DFT results

| formula | space group | theory | mean distance from the In site to its first shell of neighbours [Å] |
|---|---|---|---|
| In3 V2 | #12 | r²SCAN | 3.165 |
| In$_{2}$O$_{3}$ (diindium trioxide) | #12 | r²SCAN | 2.234 |
| In2 La2 Se3 Te1 | #6 | r²SCAN | 2.809 |
| In2SSeTe | P21/m | r2SCAN+D3(BJ) | 2.810 |